orthorhombic C1 Cr3(001) surface (Pnma, no. 62), 6.7 Å film
functional: r²SCAN+rVV10
WF: 4.6 eV

Sc4SbBi3 (P2/c), (110) surface, 10.6 Å film
functional: r²SCAN+SOC
WF: 4.2 eV

tetragonal Pt1 Si2 Ti2(100) surface (P4/mbm, no. 127), 6.2 Å film
functional: r²SCAN+SOC
WF: 4.0 eV

orthorhombic N1 Sc1 Ti1(100) surface (Pnma, no. 62), 8.0 Å film
functional: MS-PBEl
remark: doubtful: the cells may differ in a second way, such as a distortion that only some of them made, so their differences needn't come from the stated change
WF: 3.1 eV

Pd8Au3 (C2/m), (100) surface, 8.5 Å film
functional: DFT (PBEsol)
WF: 5.1 eV

Ti4Ru5Al (P4/mmm), (101) surface, 8.9 Å film
functional: DFT (PBEsol)
WF: 3.7 eV

tetragonal Ba1 P1 Pd1(100) surface (I41md, no. 109), 6.6 Å film
functional: HSE06 hybrid DFT
WF: 3.2 eV

monoclinic Ag1 Fe2 S3(001) surface (P21/c, no. 14), 10.6 Å film
functional: r2SCAN meta-GGA
remark: doubtful
WF: 5.5 eV

Ni1 Rh5, (110) thin film, about 8 Å thick ({100} on the underlying cubic axes), with Pt for the outermost Ni
functional: HSE06 hybrid DFT
WF: 5.3 eV

orthorhombic Al1 Ge1 Pt4 Sc2(010) surface (Amm2, no. 38), 8.8 Å film
functional: r²SCAN+SOC
WF: 4.1 eV

rhombohedral Co1 Cu3 Ni1(11-20) surface (R3m, no. 160), 7.4 Å film
functional: AM05
WF: 4.2 eV

Ga1 Ni1 Ta1, (110) thin film, about 12 Å thick, with Sn for the outermost Ga
functional: HISS+SOC
WF: 4.2 eV

monoclinic Fe1 Ni1 Se4 (C2/m, no. 12), isolated sheet, 2 layers
functional: r2SCAN meta-GGA
WF: 5.3 eV

Hf2 S4 Te2 V1, Cl incorporated on the S sublattice (next to 1 Hf and 2 V) in a sheet, 1 in 12
functional: r2SCAN meta-GGA
remark: doubtful
WF: 5.6 eV

tetragonal Al1 Ca1 Cu1(100) surface (I4/mmm, no. 139), 6.5 Å film
functional: optB86b-vdW
remark: doubtful
WF: 3.4 eV

Ca5Mg4Y (P4/mmm), (110) surface, 5.5 Å film
functional: DFT (PBEsol)
WF: 2.8 eV

Pt1 Se6 Ta2, Mo incorporated on the Ta sublattice in a sheet, 1 in 6
functional: r2SCAN meta-GGA
remark: doubtful
WF: 5.1 eV

Al4 Ba1 Ga2, (110) thin film, about 9 Å thick (on the ordered crystal's own axes), with In for the outermost Ga
functional: DFT (PBEsol)
WF: 3.9 eV

tetragonal Mo1 Ta1(100) surface (P4/nmm, no. 129), 8.0 Å film
functional: DFT (PBEsol)
WF: 4.0 eV

tetragonal Ga1 Ni2 Sc3(101) surface (P4/mmm, no. 123), 12.0 Å film
functional: DFT-LDA
WF: 3.8 eV

tetragonal Bi1 Mg8(101) surface (I4/mmm, no. 139), 12.1 Å film
functional: HSE06 hybrid DFT
WF: 3.5 eV

Fe4Co3Pd (I41/amd), (110) surface, 6.1 Å film
functional: DFT (PBEsol)
WF: 4.9 eV

orthorhombic Ag1 W1(001) surface (Cmme, no. 67), 9.3 Å film
functional: WC
WF: 4.7 eV

Y4AsTe3 (I4/mmm), (100) surface, 15.0 Å film
functional: DFT (PBEsol)
WF: 3.1 eV